Simulation summary

With r2SCAN+rVV10, we obtain for the ligand transfer F* + SiCl2(CH3)2 → Cl* + SiFCl(CH3)2, which hands Cl to a top Sc atom (originally bonded to 5 F) on five-coordinate site of ScF₃(100) (1.62 nm² slab cell) a r(Cl-Sc) at the TS, bond formed of 2.53 Å, a r(Si-F) at the TS, bond formed of 2.04 Å, a r(Si-Cl) at the TS, bond broken of 2.42 Å and a lower bound on the magnitude of the transition-state imaginary frequency of 117 cm⁻¹.